First-principles data

We ran RPBE on Fe at the Σ3 (112)[1-10] symmetric tilt grain boundary in fcc Cu (one solute atom per 0.63 nm²) (remark: the same calculation in r2SCAN missed its lab check) and found that its E_seg,min (from a bulk Cu substitutional site, negative if bound) is 0.00 eV.